Simulation summary

bare Ru(0001), C atom (in C4H10AlO; bonded to 3 H and Al) of reacted AlMe2(OiPr) (split into C4H10AlO (on Ru) and CH3 (on Ru)), coverage 0.99 per nm² / r2SCAN+rVV10 (remark: other products may be lower) / C–H bond length 1.09 Å / C–Al bond length 1.95 Å / height above the topmost non-hydrogen atom of the adsorbate-free surface 3.9 Å
H_i in a-In-Ga-Zn-O (In:Ga:Zn = 1:3:2), mean of the values at the individual sites / HISS (remark: a learned potential made the glass; not checked against measurements; some of its traps are shallow in r2SCAN, and may ionise in a larger cell) / (+1/−1) thermodynamic transition level below the conduction band edge -0.11 eV / CTL (+1/-1) depth from the CBM, including any downhill hop at each charge -0.12 eV
Se_W in freestanding 1L WSe$_2$ (2H phase, biaxial strain ε = +2%) / rev-vdW-DF2 (remark: not checked against measurements) / formation energy when neutral (from solid Se and bcc W) 4.08 eV / energy of formation when neutral, tungsten-rich environment 4.80 eV / energy of formation when neutral, selenium-rich environment 2.63 eV
gaseous Ta(NH2)4, name: tetraamidotantalum / ωB97X-D3(BJ) / stockholder (Hirshfeld) charge on Ta 0.65 e / net Hirshfeld charge per NH₂ group -0.16 e / Hirshfeld spin on Ta 0.80 / Hirshfeld spin population ρ$_s$ of each NH₂ ligand 0.05